DFT results

Task: estimate the B2GP-PLYP-D3(BJ)//ωB97X-D3(BJ) result for the gas-phase dissociation Se(vinyl)2 → Se(vinyl) + C2H3 (remark: not checked against measurements).
Answer: bond dissociation energy at 0 K 3.04 eV